First-principles data

IrPt2 (P-3m1) / HSE / density of electronic states g(E) within roughly 0.2 eV on either side of the Fermi level: 1.075 states/eV per atom / Fermi-surface average of v_F: 4.874 10⁵ m/s
tetragonal SRO (I4/mcm, No. 140), under biaxial strain of +1% in the (110) plane / GGA-PBEsol / density of electronic states g(E) within roughly 0.2 eV on either side of the Fermi level: 0.511 states/eV per atom / near-E_F spin polarization: -17.54 % / largest atomic spin magnetic moment: 0.983 μ_B / E(ε) − E(0): 2.721 meV/atom / average in-plane stress (tensile positive): 3.630 GPa [measured: unstrained SrRuO3 (perovskite, Pnma): ordered moment 1.4 μB (for Ru, neutron diffraction)]
tetragonal Ti₂RuZn (P4/mmm, No. 123), under uniaxial strain of -2% in the [001] direction / rev-vdW-DF2 / density of electronic states g(E) within roughly 0.2 eV on either side of the Fermi level: 0.459 states/eV per atom / Fermi-surface average of v_F: 3.286 10⁵ m/s / E(ε) − E(0): 2.207 meV/atom / stress along the uniaxial loading direction (positive for tension): -2.417 GPa
trigonal Y₃PdHg₂ (P3̄m1, No. 164) / WC / density of electronic states g(E) within roughly 0.2 eV on either side of the Fermi level: 0.595 states/eV per atom
rhombohedral SnIrF₆ (R3̄, No. 148) / GGA-PBEsol (remark: doubtful) / density of electronic states g(E) within roughly 0.2 eV on either side of the Fermi level: 0.775 states/eV per atom
tetragonal TiAg₅ (P4/mmm, No. 123), keeping the ZrAg₅ lattice / HISS / density of electronic states g(E) within roughly 0.2 eV on either side of the Fermi level: 0.331 states/eV per atom / near-E_F spin polarization: 6.93 % / largest atomic spin magnetic moment: 1.347 μ_B
Hf2GaN (P63/mmc) / PBEsol+SOC / density of electronic states g(E) within roughly 0.2 eV on either side of the Fermi level: 0.294 states/eV per atom
tetragonal SrIr₂In₂ (I4/mmm, No. 139) / r²SCAN+rVV10 / density of electronic states g(E) within roughly 0.2 eV on either side of the Fermi level: 0.427 states/eV per atom
tetragonal MoCu₆Zn (P4/mmm, No. 123) / HSE / density of electronic states g(E) within roughly 0.2 eV on either side of the Fermi level: 0.426 states/eV per atom / G_Hill: 42.64 GPa / E_VRH: 116.1 GPa / elastic stiffness constant C11: 165.0 GPa / elastic stiffness constant C12: 127.2 GPa / elastic stiffness constant C13: 128.7 GPa
cubic Zr₃Ga (Pm3̄n, No. 223) / GGA-PBEsol / density of electronic states g(E) within roughly 0.2 eV on either side of the Fermi level: 1.091 states/eV per atom / G_Hill: 56.37 GPa / E_VRH: 144.4 GPa / elastic stiffness constant C11: 207.6 GPa / elastic stiffness constant C12: 60.90 GPa / elastic stiffness constant C44: 47.22 GPa
BaRh2GeP (I4mm) / WC / density of electronic states g(E) within roughly 0.2 eV on either side of the Fermi level: 0.415 states/eV per atom
tetragonal MgHfZrPd (P4mm, No. 99) / mBEEF / density of electronic states g(E) within roughly 0.2 eV on either side of the Fermi level: 0.540 states/eV per atom / Fermi-surface average of v_F: 4.818 10⁵ m/s
Zr4W (I4/m), on the lattice of Ti4W / HSE / density of electronic states g(E) within roughly 0.2 eV on either side of the Fermi level: 0.831 states/eV per atom
FeSi (Pm-3m), +1% biaxial strain in the (001) plane / MVS / density of electronic states g(E) within roughly 0.2 eV on either side of the Fermi level: 0.401 states/eV per atom
YPdAuAg (I-4m2) / GGA-PBEsol / density of electronic states g(E) within roughly 0.2 eV on either side of the Fermi level: 0.402 states/eV per atom / Fermi-surface average of v_F: 5.178 10⁵ m/s / G_Hill: 40.39 GPa / E_VRH: 109.2 GPa / elastic stiffness constant C11: 151.3 GPa / elastic stiffness constant C12: 101.4 GPa
Ti6PtSn (Pm-3) / DFT-LDA / density of electronic states g(E) within roughly 0.2 eV on either side of the Fermi level: 1.152 states/eV per atom